Computed values

| Crystal | Space group | System | Functional | Remark | Result |
|---|---|---|---|---|---|
| tetragonal Ga3PtMg | I4mm, #107 | (100) slab, 7.6 Å film | PBEsol | - | surface energy σ 1.00 J m⁻² |
| VPd5Au2 | I4/mmm | (100) surface, 5.9 Å film | HSE06 | - | average DOS within approximately ±0.2 eV of the Fermi level 0.224 states/eV per atom; DOS spin polarization near EF 29.06 %; largest atomic spin magnetic moment 1.979 μ_B |
| tetragonal Ni8Rh4WNb3 | I4/mmm, #139 | - | HSE06 | - | calculated band gap 0.00 eV |
| GdPd2In | Fm-3m | (110) surface, 7.1 Å film | PBEsol | - | average DOS within approximately ±0.2 eV of the Fermi level 0.757 states/eV per atom; DOS spin polarization near EF -20.32 %; largest atomic spin magnetic moment 6.987 μ_B |
| monoclinic V3Ti2ZrC6 | C2/m, #12 | substitutional Mo impurity at the Ti site, 1 in 4 | SevenNet-l3i5 (machine-learned potential) | - | substitution energy 1.80 eV |
| tetragonal Mn2Ge | I4/mmm, #139 | - | v2-sregTM | - | average DOS within approximately ±0.2 eV of the Fermi level 0.945 states/eV per atom; DOS spin polarization near EF 36.70 %; largest atomic spin magnetic moment 2.607 μ_B |
| trigonal SnPb2S2Te | P-3m1, #164 | (10-10) slab, 11.1 Å film | PBEsol | doubtful: the cell's symmetry or starting geometry may have kept it from a lower structure | E_vac − E_VBM 4.79 eV |
| TaFeGe | P-62m | (10-10) surface, 5.4 Å film | PBEsol | - | ⟨dNN⟩ 2.481 angstrom; slab thickness between the outermost nuclei 4.047 angstrom; minimum distance between any two atoms 2.380 angstrom |